Simulation summary

When a sheet of Mg2Ga2S5 (two layers, parallel, S over Ga) is calculated with r2SCAN+D4, the adhesion energy between the two layers is 0.244 J/m².
When AlSe [Fm-3m] is calculated with r2SCAN, the volumetric mass density is 4.377 g/cm3, the mean distance to the closest neighbouring atom is 2.719 Å, the unit-cell parameter a is 5.438 Å and the average nearest-neighbor distance around Al (CN = 6) is 2.719 Å.
When ordered PbSe0.5S0.5 [P4/mmm] (1 + 1 superlattice) is calculated with r2SCANh, the average volume per atom is 28 Å3/atom.
We ran LDA on ordered Zr0.5Ti0.5PtSi2 [Amm2] (1 + 1 superlattice) and found that its DOS near EF (about ±0.4 eV) is 0.326 states/eV per atom.
We ran WC on hexagonal TaB2 and found that its DOS near EF (about ±0.4 eV) is 0.337 states/eV per atom.
We ran r2SCAN on CoRhPt4 [Cmme] (2 + 2 superlattice) and found that its volumetric mass density is 17.96 g/cm3, its mean distance to the closest neighbouring atom is 2.673 Å, its unit-cell parameter a is 3.848 Å, its unit-cell parameter b is 11.69 Å, its c-axis lattice parameter is 7.749 Å and its average nearest-neighbor distance around Rh (CN = 12) is 2.719 Å.
When AgAuCu4 [C2/m] (2 + 2 superlattice) is calculated with BEEF-vdW, the DOS near EF (about ±0.4 eV) is 0.279 states/eV per atom.
We ran PBEsol on RhNiAu2O4 [R-3m] (2 + 2 superlattice) and found that its calculated VBM–CBM gap is 0.0 eV.
When MgGeSbAs [P-4] (2 + 2 superlattice) is calculated with PBEsol, the hole conductivity effective mass (directional harmonic mean) is 0.102 mₑ.
When PbThS3 [P2_1/m] is calculated with r2SCAN, the effective mass of electrons is 1.19 mₑ.
We ran LDA on inverse Heusler CoMn2Si and found that its net magnetic moment μ is 0.7 μ_B/atom.
We ran r2SCAN on AlGa [Amm2] (1 + 1 superlattice) and found that its volumetric mass density is 4.596 g/cm3, its mean distance to the closest neighbouring atom is 2.708 Å, its unit-cell parameter a is 3.021 Å, its unit-cell parameter b is 2.810 Å, its c-axis lattice parameter is 8.234 Å and its average nearest-neighbor distance around Ga (CN = 8) is 2.771 Å.